| crystal | system | method | remark | lowest segregation energy relative to the same kind of site in bulk RuAl (negative if bound) [eV] |
|---|---|---|---|---|
| substitutional Sn on Ru sites at the Σ3 (112)[11̄0] STGB in CsCl-structured RuAl | solute coverage 1.15 atoms/nm² | RPBE | not checked against measurements | -0.62 |